DFT results

* MgZnO2 (space group Pmc21), C on O's site, an ordered alloy, on the 2a site with 2 Mg + 2 Zn neighbours at a mean 1.98 Å: r²SCAN (remark: the spin is unsure) local moment on the C atom (charge +3, in its PAW sphere) 0.07 μB, local moment on the C atom (charge 0, in its PAW sphere) 0.76 μB, local moment on the C atom (charge -1, in its PAW sphere) 0.38 μB